{"compound": "PbCd5Te6", "space_group": "R3, No. 146", "method": "SOGGA", "mean atomic volume [Å³/atom]": 35}
{"compound": "WSnO4", "space_group": "Cmmm, No. 65", "method": "PET-OMat-S (machine-learned potential)", "remark": "doubtful: it relaxed to a cell whose proportions differ from the given one's by over 8%", "max. Γ phonon freq. (computed cell) [cm^-1]": 717.3}
{"compound": "ScRhCuAu", "space_group": "Pmmm, No. 47", "method": "PBEsol", "mean atomic volume [Å³/atom]": 15}
{"compound": "YSc2In2N5", "space_group": "C2/m, No. 12", "method": "GW (G0W0 from r2SCAN)", "theoretical VBM–CBM gap [eV]": 2.4}
{"compound": "MnV2S4", "space_group": "P-1, No. 2", "method": "r2SCAN", "remark": "not the ground state", "heat of formation [eV/atom]": -1.2}
{"compound": "CsRbLi4Sb2", "space_group": "Pmm2, No. 25", "method": "SevenNet-l3i5+D3(BJ) (machine-learned potential)", "remark": "doubtful: it relaxed to a cell whose proportions differ from the given one's by over 8%", "incompressibility [GPa]": 20}
{"compound": "MgZn4Se5", "space_group": "I-4m2", "method": "PBEsol", "lowest Γ-point phonon frequency excluding acoustic modes (imaginary reported as negative) [cm^-1]": 45.77, "one-third of the trace of the high-frequency dielectric tensor": 6.793, "n_avg (long-wavelength limit, mean over directions)": 2.606, "Δn (ne − no)": -0.032}
{"compound": "In5AlP6", "space_group": "P3m1, No. 156", "method": "r2SCAN", "remark": "without LO-TO splitting", "highest optical phonon frequency at Γ [cm^-1]": 435}
{"compound": "CaMg2Sb2", "space_group": "P-3m1", "system": "+3% biaxial strain in the (0001) plane, other dimensions held", "method": "PBEsol", "harmonic mean of the directional hole effective masses [m_0]": 0.191, "energy relative to the unstrained structure [meV atom⁻¹]": 16.22, "average of the two in-plane principal stresses (tension taken as positive) [GPa]": 2.934}
{"compound": "MgHgBeS3", "space_group": "Imm2", "system": "-4.5% biaxial strain in the (001) plane", "method": "r2SCAN", "mean atomic volume [Å³/atom]": 20}
{"compound": "MgInF6", "space_group": "Fm-3m, No. 225", "method": "r2SCAN", "lowest Γ-point phonon frequency excluding acoustic modes (imaginary reported as negative) [cm^-1]": 26.70}
{"compound": "Hf3VN4", "space_group": "Pmmm, No. 47", "method": "PBEsol", "magnetic moment per atom [μB/atom]": 0.1}
{"compound": "Fe4Sn3", "space_group": "I4/mmm, No. 139", "method": "r2SCAN", "DOS near EF (about ±0.2 eV) [states/eV per atom]": 0.529, "spin polarisation of the electronic states near the Fermi level [%]": -41.73, "maximum site-projected spin moment [μB]": 2.804}
{"compound": "Na3VH6", "space_group": "R-3, No. 148", "system": "cell parameters taken from Na3CrH6", "method": "LDA", "magnetic moment per atom [μB/atom]": 0.2}
{"compound": "SrMgAu2Si2", "space_group": "P-3m1", "method": "PET-OMAD-S (machine-learned potential)", "heat of formation [eV/atom]": -0.5}
{"compound": "LaNi2Ga2", "space_group": "I4/mmm, No. 139", "method": "LDA", "DOS near EF (about ±0.2 eV) [states/eV per atom]": 0.806}
{"compound": "Na2PtI6", "space_group": "R-3, No. 148", "system": "+3% strain applied along the [11-20] axis", "method": "r2SCAN+D3(BJ)", "lowest Γ-point phonon frequency excluding acoustic modes (imaginary reported as negative) [cm^-1]": 34.18}
{"compound": "BeHg3Te2S2", "space_group": "Cmm2", "method": "HISS+SOC", "mean atomic volume [Å³/atom]": 26}
{"compound": "Ga3AlBP5", "space_group": "R3m, No. 160", "system": "-2.25% axial strain along [11-20] at fixed cross-section", "method": "HSE06", "theoretical VBM–CBM gap [eV]": 1.5}
{"compound": "In4BiSb3", "space_group": "I4mm", "system": "at 1.5 GPa", "method": "HSE06", "theoretical VBM–CBM gap [eV]": 0.0}
{"compound": "Hf2InC MAX phase", "space_group": "P63/mmc", "system": "at 4 GPa", "method": "r2SCAN", "lattice parameter a [Å]": 3.285, "cell length c [Å]": 14.65, "volumetric mass density [g/cm^3]": 11.73, "nearest-neighbor distance averaged over all atoms [Å]": 2.464, "minimum first-shell coordination distance d_min of Hf [Å]": 2.253, "longest Hf–X distance (X = first-shell neighbor) [Å]": 2.253, "experiment": "Hf2InC (MAX phase, P63/mmc) at ambient pressure: a = 3.3, c = 14.73 Å; Hf2InC (P63/mmc) at ambient pressure: density = 11.57 g/cm³ (theoretical density from lattice parameters)"}
{"compound": "zinc aluminum selenide (ZnAl2Se4)", "space_group": "P-42m, No. 111", "method": "r2SCAN", "remark": "without LO-TO splitting", "highest optical phonon frequency at Γ [cm^-1]": 408}
{"compound": "γ-TaNO", "method": "LDA", "heat of formation [eV/atom]": -2.4}
{"compound": "SnSiGe2", "space_group": "P-4m2", "system": "-2.25% biaxial strain in the (001) plane", "method": "SCAN", "theoretical VBM–CBM gap [eV]": 0.2}